DFT results

Compound	Symmetry	Case	Method	Remark	Result	measured
BAl2PAs2	No. 119	-	PBEsol	-	transverse sound velocity vt of the polycrystalline aggregate 3.858 km s⁻¹; elastic Debye temperature θD 479.4 K	-
hexagonal chromium disilicide	-	-3.6% uniaxial strain along [0001]	HSE06	-	calculated direct band gap 1.385 eV	unstrained CrSi2 (P6222): smallest direct gap = 0.67 eV (optical absorption)
In4Ga2P3As3	No. 156	at 2 GPa	HSE06	without LO-TO splitting	maximum zone-center phonon frequency (no LO-TO splitting) 380 cm⁻¹	-
BaSI	No. 12	-	PET-OMat-S (machine-learned potential)	-	cell volume per atom 38.5 Å³ per atom	-